Computed values

Formula	Space group	System	Method	Remark	Result
MnSiAl	P4$_2$/mmc	-	r²SCAN	doubtful; without LO-TO splitting	top optical phonon 443 cm⁻¹
Y$_3$AlN	Pm$\bar{3}$m	under biaxial strain of -0.8% in the (111) plane	r²SCAN	-	resistivity from phonons at 300 K (in the basal plane) 24.68 μΩ cm; resistivity from phonons at 300 K (along c) 24.88 μΩ cm; electron-phonon coupling constant λ 0.220; electrons' mean free path at 300 K 9.319 nm